Ti3Ru2Ir in I4/mmm, I4/mmm order with 67% unlike pairs; rSCAN (remark: doubtful: it includes the strain energy of another functional's geometry); energy relative to the P4/mmm order -7.680 meV/atom
tetragonal BaMg2LaFe in P4/mmm, no. 123, ordered variant in Pmmm; SCAN+rVV10 (remark: doubtful: it includes the strain energy of another functional's geometry); energy relative to the P4/mmm order -0.184 meV/atom
orthorhombic Pb3CdS4 in Imma, no. 74; HSE06 (remark: doubtful: it includes the strain energy of another functional's geometry); energy relative to the P4/mmm order -13.11 meV/atom
TaNb2Mn3 in I4/mmm, I4/mmm order with 56% unlike pairs; MS-PBEl (remark: doubtful: it includes the strain energy of another functional's geometry); energy relative to the P4/mmm order 0.153 meV/atom
tetragonal TaNb2Mo3 in I4/mmm, no. 139, I4/mmm ordering, 67% unlike pairs; r2SCAN+SOC (remark: doubtful: it includes the strain energy of another functional's geometry); energy relative to the P4/mmm order 0.765 meV/atom
CoPd2Ni9 in I4/mmm, I4/mmm order with 56% unlike pairs; BEEF-vdW (remark: doubtful: it includes the strain energy of another functional's geometry); energy relative to the P4/mmm order 3.353 meV/atom
tetragonal SrLa3Mg4 in I4/mmm, no. 139; HSE06 (remark: doubtful: it includes the strain energy of another functional's geometry); energy relative to the P4/mmm order -0.851 meV/atom
tetragonal PtPd2Cu9 in I4/mmm, no. 139, I4/mmm ordering, 67% unlike pairs; N12 (remark: doubtful: it includes the strain energy of another functional's geometry); energy relative to the P4/mmm order -2.896 meV/atom